Computed values

We ran DFT-HSE06 on Al6As3P2Sb in P31m (remark: doubtful: it includes the strain energy of another functional's geometry) and found that its alloy formation enthalpy from the P3m1 parent compounds Al2PAs and Al2SbAs is -4.419 meV/atom.